Simulation summary

LaRhGa, (10-10) film, about 12 Å thick (on the ordered crystal's own axes), with Y for the outermost La / HSE12s / calculated energy gap: 0.00 eV
scandium copper oxide (ScCu2O4) (#15), La(Sc) defect, 1 in 4 / MACE-MPA-0 (machine-learned potential) / ΔE_sub: -0.12 eV
tantalum niobium tungsten phosphide (TaNb2WP4) (#25) / HISS / N(E) within ~0.4 eV of E_F: 0.274 states/eV per atom
lanthanum aluminum tungsten oxide (LaAlWO6) (#149), (11-20) facet, 10.1 Å film / SCAN+rVV10 / ionization potential (IP): 7.33 eV
Sr4SbTe3 (#221), Sn(Sb) defect, 1 in 4 / r2SCAN+rVV10 / ΔE_sub: 1.27 eV
B20 RuSi, Zn(Si) defect, 1 in 16 / HSE06 (remark: doubtful: it includes the strain energy of another functional's geometry) / ΔE_sub: 2.01 eV
In3Ga5Se6S2 (#156), neutral Ga(In) defect (site 3 of 3), 48-atom cell, from the pure elements / HSE06+D3(BJ) (remark: doubtful: it includes the strain energy of another functional's geometry) / E_form: -0.26 eV
RuPtO4 (I41md) / r2SCAN+D3(BJ) / N(E) within ~0.4 eV of E_F: 0.424 states/eV per atom
Nb-Mn compound Nb8Mn (#139), (100) facet, 19.3 Å film / optB88-vdW / N(E) within ~0.2 eV of E_F: 1.076 states/eV per atom
RhNi4Al5 (P4/mmm), (110) surface, 8.2 Å film / r2SCAN+rVV10 / calculated energy gap: 0.00 eV
Sc-Rh-Pd-Zn compound Sc4Rh2PdZn (#166), Zr(Sc) defect (next to 1 Pd, 4 Rh and 3 Zn), 1 in 16 / r2SCAN / ΔE_sub: 0.40 eV
InSiTe3, isolated sheet / r2SCAN+rVV10 / electron affinity χ: 4.37 eV